Ge2WSe7 (C2/m) by r2SCAN+rVV10 -> net magnetization 0.00 Bohr magnetons per atom
LiBe3O2(BO3) (P21) by DFT-r2SCAN -> net magnetization 0.00 Bohr magnetons per atom
HoCu4Au (F-43m) by DFT-r2SCAN (remark: 4f moments left out) -> net magnetization 0.00 Bohr magnetons per atom
Si2O3NH (P21) by r2SCAN+rVV10 -> net magnetization 0.00 Bohr magnetons per atom